According to DFT-r2SCAN, orthorhombic La₃Ru₄Cu₂Ga₉ (space group Cmmm) has a ρ of 8.19 g/cm3, a cohesive energy E_c of 4.38 eV per atom and a DOS at the Fermi level of 0.58 per eV per atom. According to DFT-PBE, monoclinic Ba₂CaUO₆ (space group P2₁/c) has a ρ of 6.44 g/cm3, an energy relative to competing phases of -36 meV/atom and a cohesive energy E_c of 6.20 eV per atom. According to DFT-r2SCAN, rhombohedral Ba₂SrV₂O₈ (space group R3̄m) has a ρ of 4.97 g/cm3, an energy relative to competing phases of 2 meV/atom and a cohesive energy E_c of 6.06 eV per atom. According to r²SCAN+U, triclinic CsFeGe₂O₆ (space group P1) has a ρ of 4.18 g/cm3 and an energy relative to competing phases of 33 meV/atom. At the DFT-r2SCAN level, cubic PaN (space group Fm3̄m) shows a ρ of 13.46 g/cm3, an energy relative to competing phases of -160 meV/atom, a cohesive energy E_c of 7.37 eV per atom and a DOS at the Fermi level of 0.55 per eV per atom. At the r²SCAN+U level, rhombohedral Li₄Fe₃F₁₂ (space group R3̄) shows a ρ of 3.60 g/cm3 and an energy relative to competing phases of -1 meV/atom. According to DFT-r2SCAN, hexagonal RbZnBi (space group P6₃/mmc) has a ρ of 5.51 g/cm3, an energy relative to competing phases of -49 meV/atom, a cohesive energy E_c of 1.88 eV per atom and a DOS at the Fermi level of 0.017 per eV per atom. At the DFT-r2SCAN level, LuCuGe (space group P63/mmc) (no spin) shows a ρ of 9.60 g/cm3, a cohesive energy E_c of 4.73 eV per atom and a DOS at the Fermi level of 0.25 per eV per atom.